{"compound": "CeOsSi3", "space_group": "I4mm", "system": "neutral V_{Ce} center, 25-atom supercell", "method": "PBEsol", "density of electronic states g(E) within roughly 0.4 eV on either side of the Fermi level [states/eV per atom]": 1.263}
{"compound": "MoSe8Ti2W", "space_group": "Imm2", "system": "Pb_{Ti} center, on 1 of 4 sublattice sites", "method": "SG4", "density of electronic states g(E) within roughly 0.4 eV on either side of the Fermi level [states/eV per atom]": 0.383}
{"compound": "CuGe3Pd4Sr2", "space_group": "P-4m2", "system": "neutral V_{Pd} center (site 2 of 3), 30-atom supercell", "method": "r2SCAN", "density of electronic states g(E) within roughly 0.4 eV on either side of the Fermi level [states/eV per atom]": 0.499}
{"compound": "CuNiPd4Sn2", "space_group": "Pmmm", "method": "LDA", "density of electronic states g(E) within roughly 0.4 eV on either side of the Fermi level [states/eV per atom]": 0.414}
{"compound": "Al4Cu3Ti7", "space_group": "P4mm", "method": "LAK", "density of electronic states g(E) within roughly 0.4 eV on either side of the Fermi level [states/eV per atom]": 0.869}
{"compound": "B11 AuTi", "space_group": "P4/nmm", "system": "Pt_{Ti} center, on 1 of 16 sublattice sites", "method": "LDA", "density of electronic states g(E) within roughly 0.4 eV on either side of the Fermi level [states/eV per atom]": 0.710}
{"compound": "Y3Au7Ga4", "space_group": "P-1", "system": "neutral Y vacancy (site 1 of 2), 28-atom cell", "method": "MS0", "density of electronic states g(E) within roughly 0.4 eV on either side of the Fermi level [states/eV per atom]": 0.426}
{"compound": "NSc2Y", "space_group": "R-3m", "system": "neutral Y_{Sc} center, 36-atom supercell", "method": "HSE12s", "density of electronic states g(E) within roughly 0.4 eV on either side of the Fermi level [states/eV per atom]": 0.851}
{"compound": "Ge3Ni4SiTi4", "space_group": "Pm", "system": "Fe_{Ni} center (site 1 of 4), on 1 of 8 sublattice sites", "method": "r2SCAN+rVV10", "density of electronic states g(E) within roughly 0.4 eV on either side of the Fermi level [states/eV per atom]": 0.535, "spin polarization ratio near the Fermi energy [%]": -12.22, "total magnetic moment per cell [Bohr magnetons]": 1.751, "maximum spin magnetic moment on a single atom [Bohr magnetons]": 2.213}
{"compound": "FeNi5Pd2", "space_group": "Pbam", "system": "neutral Ni_{Fe} center, 32-atom supercell", "method": "HISS", "remark": "doubtful: the cells may be in different spin or electronic states, so their differences needn't come from the stated change", "density of electronic states g(E) within roughly 0.4 eV on either side of the Fermi level [states/eV per atom]": 0.218, "spin polarization ratio near the Fermi energy [%]": -19.96, "total magnetic moment per cell [Bohr magnetons]": 31.91}
{"compound": "ZrNbRu2", "space_group": "P4/mmm", "method": "BEEF-vdW", "density of electronic states g(E) within roughly 0.4 eV on either side of the Fermi level [states/eV per atom]": 0.999}
{"compound": "O4TiW", "space_group": "Pmc21", "method": "BLYP", "density of electronic states g(E) within roughly 0.4 eV on either side of the Fermi level [states/eV per atom]": 0.497}